{"compound": "restructured bare (0001)-oriented beta-Si3N4 surface after exchanging 0.7 × 10¹⁴ N atoms/cm² for 3 Cl apiece", "system": "1.50 nm² cell", "method": "r2SCAN+rVV10", "remark": "a rebuilt layer, which a real surface needn't reach", "valence band maximum of the slab's upper half relative to vacuum [eV]": -6.54, "E_LUMO − E_vac for the upper half of the slab [eV]": -3.39}
{"compound": "Si(110), with one H on each top Si atom, after replacing 4.8 H per nm² by F", "system": "1.25 nm² cell", "method": "HSE06//r2SCAN+rVV10", "remark": "r2SCAN+rVV10 missed its lab check on level shifts", "valence band maximum of the slab's upper half relative to vacuum [eV]": -5.92, "E_LUMO − E_vac for the upper half of the slab [eV]": -4.30}
{"compound": "hydroxylated (0001) surface of α-Al2O3 (15.3 bridging OH per nm²) after OH-to-F exchange of 0.7 per nm²", "system": "1.37 nm² cell", "method": "r2SCAN+rVV10", "valence band maximum of the slab's upper half relative to vacuum [eV]": -5.86, "E_LUMO − E_vac for the upper half of the slab [eV]": -0.58}
{"compound": "α-quartz SiO2(0001) slab with 1.4 HBr adsorbed per nm² of its initially bare, Si–O–Si-bridged face", "system": "1.44 nm² cell", "method": "HSE06//r2SCAN+rVV10", "remark": "a rebuilt layer, which a real surface needn't reach", "valence band maximum of the slab's upper half relative to vacuum [eV]": -8.66, "E_LUMO − E_vac for the upper half of the slab [eV]": -1.74}
{"compound": "initially clean MgO(100) with 17.0 adsorbed HF molecules per nm²", "system": "1.41 nm² cell", "method": "HSE06//r2SCAN+rVV10", "remark": "a rebuilt layer, which a real surface needn't reach", "valence band maximum of the slab's upper half relative to vacuum [eV]": -8.69, "E_LUMO − E_vac for the upper half of the slab [eV]": -2.00}
{"compound": "hydroxylated monoclinic HfO2(001), with 7.6 bridging OH per nm², after replacing 5.7 OH per nm² by Br", "system": "1.05 nm² cell", "method": "HSE06//r2SCAN+rVV10", "valence band maximum of the slab's upper half relative to vacuum [eV]": -7.69, "E_LUMO − E_vac for the upper half of the slab [eV]": -3.40}
{"compound": "Si0.5Ge0.5(100)-(2×1), with one H on each dimer atom, after replacing 3.3 H per nm² by I", "system": "1.23 nm² cell", "method": "HSE06//r2SCAN+rVV10", "remark": "one random arrangement of the alloy; r2SCAN+rVV10 missed its lab check on level shifts", "valence band maximum of the slab's upper half relative to vacuum [eV]": -6.05, "E_LUMO − E_vac for the upper half of the slab [eV]": -4.25}
{"compound": "AlN(10-10), with one OH on each top Al and one H on each top N, after replacing 1.1 OH per nm² by F", "system": "0.93 nm² cell", "method": "r2SCAN+rVV10", "remark": "the starting surface has a lower form", "valence band maximum of the slab's upper half relative to vacuum [eV]": -7.16, "E_LUMO − E_vac for the upper half of the slab [eV]": -2.06}
{"compound": "Br-substituted hydroxylated β-Ga2O3(010) (11.6 OH/nm² replaced, out of 5.8 terminal and 5.8 bridging OH/nm²)", "system": "1.37 nm² cell", "method": "r2SCAN+rVV10", "remark": "a rebuilt layer, which a real surface needn't reach", "valence band maximum of the slab's upper half relative to vacuum [eV]": -7.65, "E_LUMO − E_vac for the upper half of the slab [eV]": -4.99}
{"compound": "hydroxylated m-ZrO2(-111) (4.5 bridging OH nm⁻²) after exchange of 0.8 OH nm⁻² for F", "system": "1.33 nm² cell", "method": "r2SCAN+rVV10", "valence band maximum of the slab's upper half relative to vacuum [eV]": -6.78, "E_LUMO − E_vac for the upper half of the slab [eV]": -2.44}
{"compound": "H/InP(110) with 16.3 H atoms nm⁻² adsorbed on the originally clean surface", "system": "1.47 nm² cell", "method": "r2SCAN+rVV10", "remark": "a rebuilt layer, which a real surface needn't reach; this method missed its lab check on level shifts", "valence band maximum of the slab's upper half relative to vacuum [eV]": -4.39, "E_LUMO − E_vac for the upper half of the slab [eV]": -2.28}
{"compound": "initially clean rutile TiO2(110) with 0.9 O atoms per nm² each replaced by 2 F atoms", "system": "1.15 nm² cell", "method": "r2SCAN+rVV10", "remark": "a rebuilt layer, which a real surface needn't reach; sensitive to the slab's thickness", "valence band maximum of the slab's upper half relative to vacuum [eV]": -8.21, "E_LUMO − E_vac for the upper half of the slab [eV]": -5.51}